monoclinic Ge1 In1 S3 [No. 12], ultrathin sheet, 1-layer-thick film; r2SCAN+D3(BJ); electron affinity χ: 4.66 eV